Calculated properties

Formula; Space group; System; Theory; Remark; Result
monoclinic Ga2O3; -; complex of substitutional N on the O site and a vacancy on the O sublattice, at O sites with 4 Ga neighbors (average 2.01 Å) and 3 Ga neighbors (average 1.87 Å), spin moment 1 μB in the +2 charge state and 0 μB in the +1 charge state, with the +1 charge state in a metastable structure; HSE06 + one-dimensional multiphonon theory; "other routes probably dominate; such values missed their lab check badly, and real capture can be far faster"; "direct multiphonon electron capture cross-section at 300 K, charge state +2 2.1e-16 cm²; direct multiphonon electron capture cross-section at 150 K, charge state +2 1.9e-16 cm²; direct multiphonon electron capture cross-section at 450 K, charge state +2 2.9e-16 cm²; nonradiative electron capture coefficient at 300 K, direct multiphonon emission, for a center initially in charge state +2 4.7e-09 cm³/s; local Arrhenius activation energy of the electron-capture cross-section σn at about 300 K, trap charge +2 before capture 0.02 eV"
4H-SiC; -; complex of substitutional P on the C site and the C self-interstitial, at the h site of C, total magnetic moment 1 μ_B for q = 0 and 0 μ_B for q = -1; DD-r2SCAN + one-dimensional multiphonon theory with HSE06 coupling; such values missed their lab check badly, and real capture can be far faster; direct multiphonon electron capture cross-section at 300 K, charge state 0 8.3e-17 cm²
hexagonal GaN; -; complex of substitutional Zn on the Ga site and a vacancy on the Ga sublattice, total magnetic moment 3 μB for q = -1 and 2 μB for q = -2; HSE06 + one-dimensional multiphonon theory; "the spin is unsure; the pair isn't bound at some charges; the carrier moves to other atoms on the way, and a lower barrier may exist; other routes probably dominate; such values missed their lab check badly, and real capture can be far faster"; "direct multiphonon hole capture cross-section at 300 K, charge state -2 3.2e-21 cm²; direct multiphonon hole capture cross-section at 150 K, charge state -2 2.9e-21 cm²; direct multiphonon hole capture cross-section at 450 K, charge state -2 6.9e-21 cm²; hole trapping coefficient at 300 K via direct multiphonon emission, trap charge state -2 prior to capture 3.2e-14 cm³/s; Ea of the hole-capture cross-section σp(T) around 300 K (initial charge state q = -2) 0.03 eV"
beta-Si3N4; -; complex of a vacancy on the N sublattice and a H interstitial, 3-fold Si-coordinated N site, mean distance 1.74 Å, total magnetic moment 0 μB for q = 0 and 1 μB for q = -1, metastable configuration for q = 0; DD-r2SCAN + one-dimensional multiphonon theory with HSE06 coupling; "one charge is never the lowest (negative U); one vibration describes it poorly; from an extrapolated curve; depends on where the coupling is taken; such values missed their lab check badly, and real capture can be far faster"; direct multiphonon electron capture cross-section at 300 K, charge state 0 1.5e-17 cm²
bixbyite In2O3; Ia-3; Ir on In's site, on the In site with 6 O neighbours at a mean 2.18 Å, net spin 1 μB at charge +1 and 0 μB at charge 0; HISS + one-dimensional multiphonon theory with HSE06 coupling; "the carrier changes its orbital on the way; the host also self-traps holes; from an extrapolated curve; other routes probably dominate; such values missed their lab check badly, and real capture can be far faster"; direct multiphonon hole capture cross-section at 300 K, charge state 0 5.2e-24 cm²
monoclinic HfO2; -; complex of substitutional Nb on the Hf site and substitutional Si on the Hf site, total magnetic moment 1 μB for q = -2 and 2 μB for q = -3; DD-r2SCAN + one-dimensional multiphonon theory with HSE06 coupling; "may be a broken-symmetry spin state; the pair isn't bound at some charges; such values missed their lab check badly, and real capture can be far faster"; direct multiphonon electron capture cross-section at 300 K, charge state -2 1.4e-18 cm²
low quartz (SiO2); -; complex of a vacancy on the O sublattice and a H interstitial, total magnetic moment 0 μB for q = +1 and 1 μB for q = 0; HSE06 + one-dimensional multiphonon theory; "one charge is never the lowest (negative U); one vibration describes it poorly; from an extrapolated curve; near or past the s-wave limit, so it only shows fast capture; such values missed their lab check badly, and real capture can be far faster"; "direct multiphonon electron capture cross-section at 300 K, charge state +1 3.5e-14 cm²; direct multiphonon electron capture cross-section at 450 K, charge state +1 5e-14 cm²; nonradiative electron capture coefficient at 300 K, direct multiphonon emission, for a center initially in charge state +1 5.9e-07 cm³/s; local Arrhenius activation energy of the electron-capture cross-section σn at about 300 K, trap charge +1 before capture 0.03 eV"
cubic GaAs; -; complex of substitutional O on the As site and a vacancy on the As sublattice, total magnetic moment 1 μB for q = +1 and 0 μB for q = 0, metastable configuration at q = +1; DD-r2SCAN + one-dimensional multiphonon theory with HSE06 coupling; "one charge is never the lowest (negative U); one vibration describes it poorly; from an extrapolated curve; such values missed their lab check badly, and real capture can be far faster"; direct multiphonon hole capture cross-section at 300 K, charge state 0 7.4e-15 cm²
monoclinic ZrO2; -; substitutional La on the Zr site, total magnetic moment 1 μB for q = 0 and 0 μB for q = -1; HISS + one-dimensional multiphonon theory with HSE06 coupling; "the same atoms are lower as another defect; the host also self-traps holes; near or past the s-wave limit, so it only shows fast capture; such values missed their lab check badly, and real capture can be far faster"; direct multiphonon hole capture cross-section at 300 K, charge state -1 1.1e-13 cm²
ordered Hf0.5Zr0.5O2; Pc; substitutional Rh on the Hf site, total magnetic moment 1 μB for q = -2 and 0 μB for q = -3, metastable configuration at q = -3; HISS + one-dimensional multiphonon theory with HSE06 coupling; "a lower electronic state was found; one vibration describes it poorly; such values missed their lab check badly, and real capture can be far faster"; direct multiphonon electron capture cross-section at 300 K, charge state -2 2.7e-18 cm²
alpha-Al2O3; R-3c; Hf on Al's site next to interstitial H, net spin 0 μB at charge +2 and 1 μB at charge +1, in a metastable form at charge +1; r2SCAN + one-dimensional multiphonon theory with HSE06 coupling; "one charge is never the lowest (negative U); the pair isn't bound at some charges; from an extrapolated curve; such values missed their lab check badly, and real capture can be far faster"; direct multiphonon electron capture cross-section at 300 K, charge state +2 7e-14 cm²
HfSiO4; I41/amd; Zn on Hf's site, net spin 2 μB at charge +2 and 1 μB at charge +1; HSE06 + one-dimensional multiphonon theory; "the same atoms are lower as another defect; such values missed their lab check badly, and real capture can be far faster"; "direct multiphonon hole capture cross-section at 300 K, charge state +1 2.9e-22 cm²; direct multiphonon hole capture cross-section at 450 K, charge state +1 1e-20 cm²; hole trapping coefficient at 300 K via direct multiphonon emission, trap charge state +1 prior to capture 1.8e-15 cm³/s; Ea of the hole-capture cross-section σp(T) around 300 K (initial charge state q = +1) 0.26 eV"